Task: estimate the scalar-relativistic MP2 result for a neutral Br atom interacting with a neutral Ru atom in vacuum (lowest electronic state found, relative to the separate atoms) (remark: not checked against measurements).
Answer: two-body interaction energy at 1 Å separation 178.0 eV, two-body interaction energy at 1.1 Å separation 110.4 eV, two-body interaction energy at 1.2 Å separation 68.60 eV, two-body interaction energy at 1.3 Å separation 42.19 eV, two-body interaction energy at 1.4 Å separation 25.55 eV and two-body interaction energy at 1.5 Å separation 15.00 eV

Task: estimate the HISS result for oxygen vacancy near the a-Al2O3/a-SiO2 interface (2.1 Å into the amorphous Al2O3 from interface 1, at a site bonded to 3 Al) (remark: one site in one model; an unsure charge correction; a lower structure may be missing; the same calculation in HSE06 missed its lab check).
Answer: +2/0 trap level above the valence band edge of amorphous Al2O3 4.67 eV

Q: What does ωB97M-V//ωB97X-D3(BJ) give for the gas-phase dissociative electron attachment e⁻ + ZrF4(OH2) → ZrF3(OH2) + F⁻ (remark: not checked against measurements)?
A: The thermochemical threshold at 0 K is 3.39 eV.

Q: What does hybrid DFT (HSE06) give for the point defect Zn_i in hafnon (HfSiO4) (with the pure elements as reservoirs) (remark: a lower state may be missing; not checked against measurements)?
A: The defect formation energy at mid-gap is 3.31 eV, the favoured charge state with the Fermi energy at the middle of the band gap is 2 e, the formation energy (charge +2, Fermi level at VBM) is -3.91 eV, the formation energy (charge 0, Fermi level at VBM) is 6.40 eV and the formation energy (charge -2, Fermi level at VBM) is 18.51 eV.

Q: What does DFT (LDA) give for rutile TiO2 ((100) film at -0.5% biaxial strain, space group Pnnm) (remark: not checked against measurements)?
A: The calculated bandgap energy is 1.9 eV.

Task: estimate the ωB97M-V/SMD//B3LYP-D4 result for the first intermediate in the aqueous cleavage of the Si-N bond of Si(NH2)2F-NHSiH3 (a cluster model of silicon nitride) by water (helped by F⁻) (3 further explicit waters, etchant at 1 mol/L, associative path; at this point: adduct).
Answer: Wiberg bond index of the Si–N bond to the leaving group 0.73, intrinsic atomic orbital partial charge on the central silicon atom 1.79 e, charge of the departing N atom in the intrinsic atomic orbital basis -1.18 e and Wiberg index of the Si–O bond just formed 0.48

Q: What does hybrid DFT (HSE06) give for Pd on Si's site in zinc-blende GeSi in F-43m?
A: The 0–0 transition energy for hole capture starting from charge state -1 is 0.76 eV.

Task: estimate the DD-RSH-CAM result for the point defect H_O in monoclinic HfO2 (on the 4e site with 3 Hf + 1 O neighbours at a mean 2.19 Å) (remark: a charge may not be stable; this method missed its lab check).
Answer: (1+/0) charge transition level above the VBM 6.03 eV, (1+/0) charge transition level below the CBM 0.75 eV, (0/1-) charge transition level above the VBM 6.16 eV and (0/1-) charge transition level below the CBM 0.62 eV